Simulation summary

Compound	System	Method	Remark	Quadrupolar coupling C_Q(²H) [MHz]	Asymmetry parameter η of the electric field gradient tensor
low-density amorphous InGaZnO$_4$ (5.53 g/cm³)	H atom (of a hydroxyl; nearest O at 0.970 and 2.29 Å; its O has Zn at 2.09 Å (which has 4 O), In at 2.11 Å (5 O), In at 2.27 Å (5 O)) at an O vacancy holding two H (charge +2; as one H on metal and a hydroxyl; the missing O was bonded to 1 In, 1 Ga and 1 Zn; nearest metals Zn at 1.9 Å, In at 2.1 Å, Ga at 2.7 Å, Zn at 3.4 Å and Zn at 3.4 Å)	HSE06 on r²SCAN geometries	such values missed their lab check, which had only other elements; a learned potential made the glass	0.288	0.04